Computed values

Formula; Symmetry; System; Functional; Result
Fe6SnBi; P-6m2; -; DFT-PBE; "density of states within about 0.4 eV of the Fermi energy 0.686 states/eV per atom; spin polarisation in the vicinity of the Fermi level -9.76 %; largest single-site spin moment (m_max) 2.380 μB"
Si4GeC3; P-43m; P at the Ge position (P_Ge), sublattice concentration 1/4; DFT-r2SCAN; density of states within about 0.4 eV of the Fermi energy 0.040 states/eV per atom
AlB2-type yttrium diboride; -; neutral O interstitial (O_i), 24-atom simulation cell; DFT-PBEsol; density of states within about 0.4 eV of the Fermi energy 0.291 states/eV per atom
Hf3TiN2; Cc; Sn substituting for Ti, 1 in 6; DFT-r2SCAN; density of states within about 0.4 eV of the Fermi energy 0.460 states/eV per atom
ordered WGe0.5Si1.5; Cmmm; -; DFT-r2SCAN; density of states within about 0.4 eV of the Fermi energy 0.127 states/eV per atom
GaIn5N3As3; P31m; Ge at the In position (Ge_In) (3-fold site), 6.67% Ge-doped; DFT (LDA); density of states within about 0.4 eV of the Fermi energy 0.207 states/eV per atom
ordered W0.5Mo0.5N; P6_3/mmc; S at the N position (S_N), sublattice concentration 1/16; DFT-PBEsol; density of states within about 0.4 eV of the Fermi energy 0.407 states/eV per atom
CaCu5-type Cu5Y; -; -; DFT-PBEsol; density of states within about 0.4 eV of the Fermi energy 0.523 states/eV per atom
CoPtSi4; R-3m; Ga substituting for Pt, 25% Ga; DFT-PBEsol; density of states within about 0.4 eV of the Fermi energy 0.284 states/eV per atom
Hf4ZrN5; I4/mmm; Sn substituting for Hf (site 2 of 2), 25% Sn; DFT (LDA); density of states within about 0.4 eV of the Fermi energy 0.247 states/eV per atom
Ta3TiC3; R3m; P at the C position (P_C) (site 1 of 3), 16.7% P-doped; DFT-r2SCAN; density of states within about 0.4 eV of the Fermi energy 0.355 states/eV per atom
TaVC2; P4/mmm; neutral vanadium-on-Ta antisite, 32-atom simulation cell; DFT-PBEsol; density of states within about 0.4 eV of the Fermi energy 0.487 states/eV per atom
MoWB; P3m1; neutral native B interstitial (B_i), 27-atom simulation cell; BLYP; density of states within about 0.4 eV of the Fermi energy 0.424 states/eV per atom
Ti3CrN4; P4/mmm; C substituting for N (next to 6 Ti), 1 in 16; DFT-PBEsol; "density of states within about 0.4 eV of the Fermi energy 0.434 states/eV per atom; spin polarisation in the vicinity of the Fermi level 11.09 %; net spin magnetization integrated over the cell 8.765 μB; largest single-site spin moment (m_max) 1.913 μB"
L12 NiPt3; Pm-3m; -; WC; "density of states within about 0.4 eV of the Fermi energy 1.450 states/eV per atom; spin polarisation in the vicinity of the Fermi level -27.81 %; largest single-site spin moment (m_max) 0.677 μB"
HfTi2CN2; Cm; neutral missing C atom (V_C), 24-atom supercell at -1.5% (11-20) epitaxial strain; DFT-PBEsol; density of states within about 0.4 eV of the Fermi energy 0.345 states/eV per atom
GeSi9C2; P3m1; -; DFT-PBEsol; density of states within about 0.4 eV of the Fermi energy 0.120 states/eV per atom
GeSi8C3; P3m1; S at the C position (S_C) (site 3 of 3), sublattice concentration 1/9; DFT-PBEsol; density of states within about 0.4 eV of the Fermi energy 0.197 states/eV per atom
NiPtSi2; Pm; neutral missing Pt atom (V_Pt) (site 3 of 3), 24-atom simulation cell; DFT-PBEsol; density of states within about 0.4 eV of the Fermi energy 0.306 states/eV per atom
YThP4; Pmn21; -; DFT-PBEsol; density of states within about 0.4 eV of the Fermi energy 0.434 states/eV per atom
Ag4Cu3Al; Pmm2; -; LDA (VWN); density of states within about 0.4 eV of the Fermi energy 0.292 states/eV per atom
cuprostibite (dicopper antimonide); -; -; LAK; density of states within about 0.4 eV of the Fermi energy 0.274 states/eV per atom
Al12MoNb2Ta; Pmmm; neutral Mo-on-Nb antisite (Mo_Nb), 32-atom simulation cell; rev-vdW-DF2; density of states within about 0.4 eV of the Fermi energy 0.340 states/eV per atom
NiPtAs4; P21/c; Ge substituting for As (next to 1 As, 2 Ni and 1 Pt), 1 in 16; DFT-PBE; density of states within about 0.4 eV of the Fermi energy 0.245 states/eV per atom